DFT results

r2SCAN meta-GGA run on Cu2HgSnSe2STe in Cm finished: N(E) within ~0.4 eV of EF = 0.122 states/eV per atom, highest zone-center phonon frequency of the computed cell = 303.5 cm^-1, mixing energy relative to Cu2HgSnSe3Te and Cu2HgSnS3Te in the Cm structure = -3.723 meV atom⁻¹